Computed values

With rev-vdW-DF2 on r2SCAN+rVV10 geometries, we obtain for one Ar atom in La2Si2O7 in the amorphous state (remark: not checked against measurements; a learned potential made the glass; in some cells one of the path's saddles is unconfirmed, so the barrier may be too low, or what the saddle joins is unconfirmed, or the top is approximate, as no saddle converged) an activation energy for permeation, from the gas phase to the top of the easiest path through the glass (median of 5 cells) of 2.77 eV and a median diffusion barrier over 5 cells (highest point on the lowest-barrier path through the glass, relative to the lowest-energy site) of 2.41 eV.
Calculations on Ge on Si's site next to S on C's site in 4H-SiC (space group P63mc) (on the hexagonal site of C and the hexagonal site of Si, net spin 1 μB at charge +1 and 0 μB at charge 0) with HSE (remark: the pair isn't bound at some charges) yield a charge-state transition level (+/0) referenced to the VBM of 2.77 eV and a charge-state transition level (+/0) under the CBM of 0.37 eV.
Calculations on one Mg adatom at the triangular-microfaceted B step of the Pd(111) surface with transition-state theory on r2SCAN+rVV10 with PBEsol's prefactor (remark: this method missed its lab check on barriers; the slab's magnetism may be an artefact; only a scale, as the barrier is under 3 kT) yield a rate constant k(250 °C) per path for terrace hops of 3.3e+11 s⁻¹ and a rate constant k(400 °C) per path for terrace hops of 5.4e+11 s⁻¹.
With r2SCAN+rVV10, we obtain for a ferroelectric o-phase (Pca21) ZrO2 (001) layer between two grounded B-terminated TiB2 (0001) contacts (t = 8 cation planes, TiB2 (AlB2 type) strained to film, abrupt, single-domain, P relative to Fm-3m fluorite, planes numbered along +P) (remark: not checked against measurements) a polar cation–anion off-centring along the film normal in cation layer 2 of 0.32 Å, a polar cation–anion off-centring along the film normal in cation layer 3 of 0.33 Å, a polar cation–anion off-centring along the film normal in cation layer 4 of 0.33 Å, a polar cation–anion off-centring along the film normal in cation layer 5 of 0.34 Å, a polar cation–anion off-centring along the film normal in cation layer 6 of 0.34 Å and a polar cation–anion off-centring along the film normal in cation layer 7 of 0.34 Å.
Calculations on CH3 adsorbed on Si-terminated NbSi2(10-12) precovered with 16.3 F per nm² (1.53 nm² cell) with rev-vdW-DF2 (remark: the surface itself rearranges; the layer rearranges into a higher form than its reference, and a lower one may exist; the layer has a lower arrangement that the search missed; may include a further rebuilding of the surface) yield a shortest C–Si bond length between adsorbate and surface of 1.88 Å and a d_C–H of the adsorbed species of 1.10 Å.
Calculations on a Mn-for-Ti substitution (MnTi) in antiferrodistortive TiSrO3 (N↑ − N↓ equivalent to 4 μB at q = -1 and 5 μB at q = -2) with HSE (remark: depends on the cell's size; may include a distortion of the host itself; from an extrapolated curve; such barriers missed their lab check, and real ones can be far lower) yield a ΔEb for e⁻ capture (Marcus), initial charge state -1 of 0.09 eV, a classical hole capture barrier at charge -2 from the configuration coordinate diagram of 0.39 eV and a Marcus activation energy for hole capture by the defect in charge state -2 of 0.36 eV.
Calculations on Cd at a substitutional site (CdC) in cubic C (space group #227) (N↑ − N↓ equivalent to 2 μB at q = 0 and 1 μB at q = -1) with HISS yield a generalized coordinate change ΔQ, charge states 0/-1 of 0.64 amu^½ Å and a max. atomic displacement, 0/-1 of 0.04 Å.
With LAK on r2SCAN geometries, we obtain for a Zn atom (bonded to 4 O; 3.67 Å from the defect) at an O vacancy with one H 2.2 Å away (charge -1; as H on metal; the missing O was bonded to 1 In and 3 Zn; the metals nearest to the vacant site are Zn at 1.5 Å, In at 1.9 Å, Zn at 2.4 Å, Zn at 2.5 Å and Zn at 3.7 Å) in non-crystalline In–Ga–Zn oxide with [In]:[Ga]:[Zn] = 2:1:2 (remark: such values missed their lab check; a learned potential made the glass; metals trap two of the electrons, and in HSE06 such forms are almost never as stable as charge +1) a ⁶⁷Zn quadrupolar coupling constant C_Q of -22.7 MHz.
With r2SCAN on HSE06 geometries, we obtain for vanadium (V, which isn't a vacancy) on Y's site in cubic Y2O3 (space group Ia-3) (charge -1, spin 3/2, on the Y site with 6 O at a mean 2.28 Å, about S6 symmetry) a spin population summed over all O atoms of 0.23 electrons, a spin population summed over all V atoms of 2.73 electrons and a spin population summed over all Y atoms of 0.03 electrons.
With r2SCAN+rVV10, we obtain for a 4-atom Re cluster on β-Si3N4(10-10) with 4.5 NH2 and 4.5 NH per nm² (remark: this method missed its lab check; reactions weren't searched for, so a lower one may exist) an energy of the configuration with broken surface bonds relative to the lowest-energy intact one of -0.87 eV.
With G0W0@ωB97X-D3(BJ)//ωB97X-D3(BJ), we obtain for gaseous Ge(NMe2)3 (name: tris(dimethylamido)germanium) (remark: not checked against measurements) an EB of occupied level 1 (numbered from the HOMO, degenerate levels grouped) of 6.7 eV, an EB of occupied level 2 (numbered from the HOMO, degenerate levels grouped) of 8.0 eV, an EB of occupied level 3 (numbered from the HOMO, degenerate levels grouped) of 8.5 eV, an EB of occupied level 4 (numbered from the HOMO, degenerate levels grouped) of 8.9 eV, an EB of occupied level 5 (numbered from the HOMO, degenerate levels grouped) of 9.7 eV and an EB of occupied level 6 (numbered from the HOMO, degenerate levels grouped) of 11.5 eV.
Calculations on a Ga atom (bonded to 4 O; 3.79 Å from the defect) at interstitial H (charge +1; as a hydroxyl; nearest metals Zn at 2.3 Å, Zn at 2.4 Å, Ga at 2.5 Å, Zn at 2.8 Å and Zn at 3.0 Å) in amorphous Ga-Zn oxide (Ga:Zn = 1:2) with HSE06 on r2SCAN geometries (remark: such values missed their lab check; a learned potential made the glass) yield a C_Q (e²qQ/h) of ⁷¹Ga of 23.6 MHz.